Computed values

perovskite SrTiO3:La,Al (6 La_Sr + 6 Al_Ti per 8 f.u.) (one quasi-random structure, cell and atomic positions fully optimized) was studied in DFT-PBEsol (remark: not checked against measurements), where its energy relative to 0.25 perovskite SrTiO3 + 0.75 perovskite LaAlO3 equals 38.2 meV per formula unit.